| Crystal | Case | Theory | Remark | Transition level above valence band of amorphous Al2O3 (+1/0) [eV] |
|---|---|---|---|---|
| an O vacancy near the interface of amorphous Al2O3 on amorphous SiO2 | 1.2 Å into the amorphous Al2O3 from interface 2, at a site bonded to 2 Al | HISS | one site in one model; a metastable level in HSE06; the same calculation in HSE06 missed its lab check | 3.01 |